Computed values

In3 Ni1 Pd1 (space group P3m1), -0.75% strain applied along the [11-20] axis by WC -> density of states within about 0.2 eV of the Fermi level 0.305 states/eV per atom
In5GaN6 (space group P3m1), -3% uniaxial strain along [11-20] by r2SCAN (remark: doubtful: the gap is so narrow that the bands may be crossed or inverted) -> calculated smallest direct gap 0.074 eV
NiCd3 (space group Pm-3m) by PET-OMat-S (machine-learned potential) -> shear modulus (Hill average) 15.38 GPa, Young's modulus (Hill average) 43.68 GPa, elastic constant C11 95.45 GPa, elastic constant C12 89.15 GPa, elastic constant C44 37.50 GPa, Poisson's ratio (Hill average) 0.420
PbSrZr2O6 (space group Cmmm), on the lattice of BaSrZr2O6 by PBE0@PBE -> calculated smallest direct gap 5.102 eV
O8 Si1 Zr3 (space group Amm2) by HSE06 -> calculated band gap 5.1 eV
Cs3BrI2 (space group P4/mmm), +1% biaxial strain in the (001) plane by LDA -> electron effective mass 0.28 m_e
Pb1 V3 (space group P6_3/mmc), -0.5% biaxial strain parallel to (0001) by r2SCAN -> density of states within about 0.2 eV of the Fermi level 1.176 states/eV per atom, energy relative to the unstrained cell 0.718 meV/atom, mean in-plane stress, positive in tension -1.179 GPa
C2 Nb4 P1 S1 (space group P-6m2), -2.4% biaxial strain parallel to (0001) by SevenNet-l3i5 (machine-learned potential) -> volume 14 Å³/atom